DFT results

LAK on r2SCAN geometries gives heavily cerium-doped β-Ga2O3 (C2/m) with dopants occupying 4.17% of the gallium sites (1.6×10²¹ atoms/cm³) (ordered array of neutral impurities, 6 nearest-neighbor O, pure host's r2SCAN lattice, local symmetry Cs, spin-orbit coupling neglected) (remark: not checked against measurements; dopant states pin the Fermi level, so the carrier count is an estimate) a mean energy of the minority-spin Ce f level in the conduction band (above the valence band edge) of 6.08 eV, a bottom of the minority-spin Ce f level in the conduction band (above the valence band edge) of 5.77 eV, a top of the minority-spin Ce f level in the conduction band (above the valence band edge) of 6.82 eV, a filling of the minority-spin Ce f level in the conduction band of 0.0 % and a share on Ce of the minority-spin Ce f level in the conduction band of 84 %.